{"formula": "Si40O40N18C10H14 model of amorphous SiOCN with 11 at.% hydrogen", "case": "reaction Si-C + HCl → Si-Cl + H-C of one molecule with one Si-C bond, at one 1.98 Å bond picked for a low product, with the attacked Si bonded to 2 O, 1 N and 1 C, and the leaving C to 2 H and 2 Si at angles of 97°, 109° and 140° to the bond, at the transition state", "xc": "r2SCAN+rVV10", "remark": "the glass is a bond-switching model; other bonds change too", "ν_imag (rest of the glass frozen) [cm⁻¹]": 611, "Si(attacked)–C(leaving) distance [Å]": 2.27, "r(Si_attacked–Cl_molecule) [Å]": 2.89, "distance d(Cl–H) between the molecule's Cl and the H being transferred [Å]": 1.50, "C(leaving)–H(transferred) distance [Å]": 1.54}
{"formula": "phosphosilicate glass with one P to eight Si (modelled as Si32P4O74)", "case": "reaction P=O + HCl → P(Cl)-OH of one molecule with one P=O bond, at one 1.45 Å bond picked as typical, with the attacked P bonded to O at 1.45, O at 1.57, O at 1.58 and O at 1.58 Å, and the double bond's O to 1 P, at the transition state", "xc": "r2SCAN+rVV10", "remark": "the glass is a bond-switching model", "ν_imag (rest of the glass frozen) [cm⁻¹]": 118, "P–O distance for the attacked P and the double-bonded O [Å]": 1.56, "r(P_attacked–Cl_molecule) [Å]": 2.54, "distance d(Cl–H) between the molecule's Cl and the H being transferred [Å]": 1.97, "O–H separation, O of the double bond to the transferred H [Å]": 0.98}
{"formula": "organosilicate glass (SiCOH) with one methyl group to each Si (modelled as Si22C22O33H66)", "case": "reaction Si-CH3 + CH3OH → Si-OCH3 + CH4 of one molecule with one Si-CH3 bond, at one 1.84 Å bond picked as typical, with the attacked Si bonded to 3 O and 1 C, and the leaving C to 3 H and 1 Si at angles of 110°, 111° and 112° to the bond, at the transition state", "xc": "r2SCAN+rVV10", "remark": "the glass is a bond-switching model", "ν_imag (rest of the glass frozen) [cm⁻¹]": 1103, "Si(attacked)–C(leaving) distance [Å]": 2.17, "r(Si_attacked–O_molecule) [Å]": 1.77, "distance d(O–H) between the molecule's O and the H being transferred [Å]": 1.11, "C(leaving)–H(transferred) distance [Å]": 1.51}
{"formula": "GeS2 glass", "case": "reaction Ge-S + HBr → Ge-Br + H-S of one molecule with one Ge-S bond, at one 2.21 Å bond picked as typical, with the attacked Ge bonded to 4 S, and the leaving S to 2 Ge at an angle of 98° to the bond, at the transition state", "xc": "r2SCAN+rVV10", "remark": "a learned potential made the glass; leaves out any barrier to the bond's final parting", "ν_imag (rest of the glass frozen) [cm⁻¹]": 175, "Ge(attacked)–S(leaving) distance [Å]": 2.35, "r(Ge_attacked–Br_molecule) [Å]": 2.90, "distance d(Br–H) between the molecule's Br and the H being transferred [Å]": 2.03, "S(leaving)–H(transferred) distance [Å]": 1.42}